Calculated properties

Formula & Case & Method & Remark & Surface stress along the cell's 7.26 Å edge (positive if tensile) [N/m] & Surface stress perpendicular to the cell's 7.26 Å edge (positive if tensile) [N/m] & Magnitude of the shear surface stress along the cell's 7.26 Å edge [N/m] \\
\hline
a free-standing (111) film of 5 cation layers cut from monoclinic (P21/c) HfO2 & with 4 × (O replaced by 2 F) on each face per 49 Å² cell & r2SCAN+rVV10 & not checked against measurements & -0.19 & 1.69 & 0.93 \\